Computed values

monoclinic HfO<sub>2</sub>(001) after amination, with bridge-bonded NH<sub>2</sub> at 3.8 nm⁻² and bridge-bonded OH at 3.8 nm⁻², surface Hf atom (bonded to 5 O and N, and to O of the adsorbate; 1.2 Å below the adsorbate-free surface's top heavy atom) beside intact adsorbed MeOH, coverage 0.95 per nm² / PBEsol ΔSCF on r2SCAN+rVV10 geometries (remark: its lab check passed, but had no case like this; the surface is metastable, as it has a lower form; its calibration, in a metal, may not carry over; less sure for a transition metal in a compound) / BE(Hf 4f7/2) relative to E<sub>vac</sub> of the surface prior to adsorption (single-line experimental calibration): 20.28 eV
bare Si(111), with adatoms and rest atoms (2×2), Hf atom (bonded to 4 Cl, and to Si of the surface) of intact adsorbed HfCl4, coverage 0.65 per nm² / HSE06 ΔSCF on r2SCAN+rVV10 geometries (remark: its lab check passed, but had no case like this; the real surface's full reconstruction is left out; partly dissociated, with a bond stretched by over 18%; its calibration, in a metal, may not carry over; at best metastable, as a reacted form is lower; less sure, as electrons probably drifted into a level that the hole pulls down; less sure for a transition metal in a compound) / BE(Hf 4f7/2) relative to E<sub>vac</sub> of the surface prior to adsorption (single-line experimental calibration): 21.71 eV
bare monoclinic ZrO2(-111), Hf atom (in C4H12HfN2; bonded to 2 N, and to 3 O of the surface) of the adsorbed product of the step Hf(NMe2)3* → Hf(NMe2)2* + NMe2* (earlier: Hf(NMe2)4 dissociates at its bond to NMe2), coverage 0.75 per nm² / r2SCAN ΔSCF on r2SCAN+rVV10 geometries (remark: its lab check passed, but had no case like this; its calibration, in a metal, may not carry over; the product may have lower forms; less sure for a transition metal in a compound) / BE(Hf 4f7/2) relative to E<sub>vac</sub> of the surface prior to adsorption (single-line experimental calibration): 21.75 eV
bare GaAs(110), Hf atom (bonded to 3 N and 5 C) of intact adsorbed HfCp(NMe2)3, coverage 0.74 per nm² / HSE06 ΔSCF on r2SCAN+rVV10 geometries (remark: its lab check passed, but had no case like this; its calibration, in a metal, may not carry over; less sure for a transition metal in a compound) / BE(Hf 4f7/2) relative to E<sub>vac</sub> of the surface prior to adsorption (single-line experimental calibration): 20.98 eV